First-principles data

* NaZnSb₂ (013) surface in Pmmn, orthorhombic: r²SCAN+rVV10 work function Φ 4.5 eV
* FeCoSn₂ (101̄) surface in P2/m, monoclinic: GGA-PBEsol work function Φ 4.4 eV
* Ho₂V₂C₃ (001) surface in C2/m, monoclinic: r²SCAN work function Φ 4.0 eV
* Tb₂Co₃Ge₅ (101) surface in Ibam, orthorhombic: GGA-PBEsol work function Φ 4.2 eV
* Hf₄GaC₂ (023) surface in Cmcm, orthorhombic: r²SCAN work function Φ 3.6 eV
* Sr3Rh8B6 in Fmmm, (113) surface: r²SCAN work function Φ 3.0 eV
* Sc₆Ni₂Cd (111) surface in Immm, orthorhombic, no spin: r²SCAN work function Φ 3.6 eV
* MnFe₄ (102) surface in Fmmm, orthorhombic: r²SCAN work function Φ 3.8 eV
* NdCu₂Ge₂ (103) surface in I4/mmm, tetragonal: r²SCAN work function Φ 4.0 eV
* La₃Ir (010) surface in Pnma, orthorhombic: r²SCAN work function Φ 2.6 eV
* YAlC in Cmcm, (001) surface: r²SCAN work function Φ 3.5 eV
* Y₅Cu₂Te₂ (100) surface in Cmce, orthorhombic: r²SCAN+rVV10 work function Φ 3.7 eV
* Li₅Sn₂ (0001) surface in R3̄m, rhombohedral: r²SCAN+rVV10 work function Φ 2.5 eV
* YCo₃Ni₂ (112̄0) surface in P6/mmm, hexagonal: r²SCAN work function Φ 3.9 eV
* Zr₄CN (100) surface in I4₁md, tetragonal: r²SCAN work function Φ 3.3 eV
* Ta2NiAs in P21/m, (001) surface, no spin: GGA-PBEsol work function Φ 3.6 eV
* Ta₄Ru (211) surface in I4/m, tetragonal: r²SCAN work function Φ 3.7 eV
* BaAuSn₃ (110) surface in I4mm, tetragonal: r²SCAN work function Φ 3.5 eV
* LiMg₈Au₆ (31̄2̄1) surface in R3̄, rhombohedral: r²SCAN work function Φ 3.5 eV
* Li₃YMg₄ (110) surface in P4/mmm, tetragonal: r²SCAN work function Φ 3.5 eV
* Ti₄InC₂ (025) surface in Cmcm, orthorhombic: r²SCAN work function Φ 3.7 eV
* Sr₂PtZn₃ (102) surface in Fmmm, orthorhombic: r²SCAN work function Φ 3.1 eV
* Au₅Sn₄Sb (101̄7) surface in R3̄m, rhombohedral: r²SCAN work function Φ 4.4 eV
* Mo₅Mn (113) surface in P4/mmm, tetragonal: r²SCAN work function Φ 3.9 eV
* TaNb₄Ge₃ (111) surface in I4/mcm, tetragonal: r²SCAN work function Φ 4.2 eV
* Hf₂CoAl₈ (113) surface in P4/mmm, tetragonal, no spin: r²SCAN work function Φ 4.5 eV
* Mn2FeAl3 in P4/mmm, (110) surface: r²SCAN work function Φ 4.5 eV
* Sc₃Pt₂In₃ (101̄0) surface in P6̄2m, hexagonal: r²SCAN work function Φ 4.0 eV
* orthorhombic CaVO₃ (100) surface: r²SCAN work function Φ 4.1 eV
* Ca₂Pt₂Ag (001) surface in Immm, orthorhombic: r²SCAN work function Φ 2.2 eV
* Hg3Bi4Sb2 in P-1, (011) surface: r²SCAN+rVV10 work function Φ 4.2 eV
* Laves phase KBi₂ (331) surface: r²SCAN+rVV10 work function Φ 3.1 eV